First-principles data

GeBi₂Te₄, freestanding sheet / HSE06@PBE / ionization potential (IP) 5.45 eV
MoS₂, freestanding sheet, uniaxial strain εyy = +0.5%, y in-plane and ⊥ shortest lattice vector / SCAN / ionization potential (IP) 6.16 eV